First-principles data

r²SCAN run on Ra₃Os₂O₉ (R3̄m) (remark: With all its spins parallel, the crystal lies 101 meV per spin above this order in r2SCAN, which is far more than in the model. So its spins don't follow the model, and none of these values can be relied on) finished: Weiss constant θ = -228 K
r²SCAN run on TiV₂O₄ (Fd3̄m) finished: Weiss constant θ = -1270 K